First-principles data

Formula  Symmetry  Case  Method  Result
Mo5 V2  C2/m  -  r2SCAN  N(E) within ~0.2 eV of E_F 0.526 states/eV per atom
Nd1 Te1  -  thin (001)-oriented layer, roughly 10 Å in thickness, outermost Nd sites occupied by Y  PBEsol+SOC  N(E) within ~0.2 eV of E_F 1.617 states/eV per atom; maximum local spin moment 3.217 Bohr magnetons; maximum magnitude of the site-projected orbital moment 2.592 Bohr magnetons
Ga2 Pd2 Sc1 Y1  P-3m1  (11-20) face, 8.8 Å thick film  LDA  N(E) within ~0.2 eV of E_F 0.870 states/eV per atom
Cu1 Ge1 Si1 Ti1  P4/nmm  (101) face, 10.0 Å thick film  r²SCAN+SOC  N(E) within ~0.2 eV of E_F 0.582 states/eV per atom